First-principles data

We ran r²SCAN on TiNb3C2P2 (P3m1) and found that its unit-cell parameter a is 3.276 Å, its c-axis length is 11.51 Å, its ρ is 6.405 g/cm^3, its average distance from each atom to its closest neighbor is 2.294 Å and its minimum interatomic distance is 2.182 Å.
When CoPdSi (P4/nmm) is calculated with r²SCAN, the unit-cell parameter a is 3.546 Å and the c-axis length is 5.980 Å.
When hafnium at the yttrium position (HfY) in YPdZn (P31m, No. 157) (1 in 9) is calculated with r²SCAN, the unit-cell parameter a is 7.245 Å, the c-axis length is 3.803 Å, the mean dopant–neighbour distance over the 11 closest atoms is 2.981 Å and the change in average atomic volume is -1.593 %.
We ran r²SCAN on phosphorus at the sulfur position (PS) (next to 3 Sn) in HfSn3S6Se2 (C2/m, No. 12) (1 in 12) and found that its unit-cell parameter a is 12.87 Å, its cell parameter along the b axis is 7.608 Å, its c-axis length is 7.368 Å, its mean dopant–neighbour distance over the 3 closest atoms is 2.593 Å and its change in average atomic volume is 0.968 %.
We ran PBEsol on Ag2NiAlTe4 (C2) (remark: doubtful: the differences between the cells may be largely numerical noise or rounding) and found that its unit-cell parameter a is 8.604 Å, its cell parameter along the b axis is 12.04 Å and its c-axis length is 6.075 Å.
We ran r²SCAN on Pb substituting for Ge in GeSe2 (I-42d) (1 in 10) and found that its unit-cell parameter a is 5.969 Å, its c-axis length is 9.711 Å, its mean dopant–neighbour distance over the 4 closest atoms is 2.649 Å and its change in average atomic volume is 2.241 %.
We ran PBEsol on Mn substituting for Ni (6-fold site) in ScNi5 (P6/mmm) (6.67% Mn) and found that its unit-cell parameter a is 4.699 Å, its c-axis length is 3.919 Å, its mean dopant–neighbour distance over the 6 closest atoms is 2.411 Å and its change in average atomic volume is 1.297 %.
We ran r²SCAN on MgNb2S4 (Pnnm, No. 58) and found that its unit-cell parameter a is 5.803 Å, its cell parameter along the b axis is 12.90 Å and its c-axis length is 3.386 Å.
When Sc2GaAlN4 (I-4, No. 82) is calculated with r²SCAN, the unit-cell parameter a is 4.691 Å and the c-axis length is 9.150 Å.
We ran HSE06 on Ir substituting for Ge in alpha-quartz GeO2 (P3121) (1 in 9) and found that its unit-cell parameter a is 5.026 Å, its c-axis length is 5.907 Å, its mean dopant–neighbour distance over the 4 closest atoms is 1.888 Å and its change in average atomic volume is 1.196 %.
We ran PBEsol on ZrFeSb (P63mc, No. 186) and found that its unit-cell parameter a is 4.304 Å, its c-axis length is 6.645 Å, its ρ is 8.375 g/cm^3, its average distance from each atom to its closest neighbor is 2.612 Å and its minimum interatomic distance is 2.579 Å.
When magnesium orthogermanate (I41/amd, No. 141) is calculated with r²SCAN, the unit-cell parameter a is 5.829 Å and the c-axis length is 8.240 Å.
When CuInSn2 (P4/mmm) is calculated with r²SCAN, the unit-cell parameter a is 3.214 Å and the c-axis length is 8.819 Å.
When ferric niobate (C2/m, No. 12) is calculated with HSE06 (remark: not the ground state), the unit-cell parameter a is 12.54 Å, the cell parameter along the b axis is 3.828 Å and the c-axis length is 6.663 Å.
We ran r²SCAN on ScRhAu2 (P4/mmm, No. 123) and found that its unit-cell parameter a is 3.956 Å and its c-axis length is 4.227 Å.
When lead at the aluminum position (PbAl) (8-fold site) in Rh3CoAl4 (P4/mmm, No. 123) (1 in 16) is calculated with PBEsol, the unit-cell parameter a is 2.961 Å, the c-axis length is 11.89 Å, the mean dopant–neighbour distance over the 8 closest atoms is 2.663 Å and the change in average atomic volume is 2.755 %.
When scandium at the plutonium position (ScPu) in PuCoAl (P-62m, No. 189) (1 in 9) is calculated with PBEsol (remark: doubtful), the unit-cell parameter a is 6.558 Å, the c-axis length is 3.908 Å, the mean dopant–neighbour distance over the 15 closest atoms is 3.054 Å and the change in average atomic volume is -1.080 %.
When silicon at the germanium position (SiGe) in Y5Ge3 (P63/mcm, No. 193) (1 in 12) is calculated with r²SCAN, the unit-cell parameter a is 8.494 Å, the c-axis length is 6.439 Å, the mean dopant–neighbour distance over the 11 closest atoms is 3.220 Å and the change in average atomic volume is -0.123 %.
When In3Ga2Al2As7 (P1, No. 1) is calculated with r²SCAN, the unit-cell parameter a is 4.135 Å, the cell parameter along the b axis is 9.273 Å and the c-axis length is 10.15 Å.
When Mo3S4Te2 (Cm) is calculated with r2SCAN+rVV10, the unit-cell parameter a is 13.25 Å, the cell parameter along the b axis is 3.295 Å, the c-axis length is 10.10 Å, the ρ is 6.052 g/cm^3, the average distance from each atom to its closest neighbor is 2.472 Å and the lattice parameter β (conventional cell) is 123.3 deg.
When Sr3Ag3Zn8 (C2/m, No. 12) is calculated with r²SCAN, the unit-cell parameter a is 14.23 Å, the cell parameter along the b axis is 9.411 Å and the c-axis length is 4.506 Å.
We ran r²SCAN on zinc at the silver position (ZnAg) in Ni3AgCu2Sn2 (P-4m2, No. 115) (1 in 4) and found that its unit-cell parameter a is 3.863 Å, its c-axis length is 7.431 Å, its mean dopant–neighbour distance over the 12 closest atoms is 2.704 Å and its change in average atomic volume is -0.705 %.
When magnesium at the copper position (MgCu) (site 2 of 3) in Co2NiCu3Al6 (P1, No. 1) (1 in 9) is calculated with PBEsol, the unit-cell parameter a is 5.035 Å, the cell parameter along the b axis is 5.035 Å, the c-axis length is 6.495 Å, the mean dopant–neighbour distance over the 8 closest atoms is 2.630 Å and the change in average atomic volume is 1.780 %.
We ran r²SCAN on ReO3-type scandium(III) fluoride and found that its unit-cell parameter a is 4.041 Å, its ρ is 2.565 g/cm^3, its average distance from each atom to its closest neighbor is 2.021 Å and its mean nearest-neighbour (NN) distance of scandium for a coordination number of 6 is 2.021 Å. Experiment gives ScF3 (Pm-3m) a = 4.01 Å (cubic, A-site-vacant perovskite) and a density of 2.53 g/cm³ (293 K).